Simulation summary

crystal, functional, electron barrier height [eV], hole barrier height [eV]
Si(110) covered by PdSi, r2SCAN with HSE06 band edges, 0.639, 0.480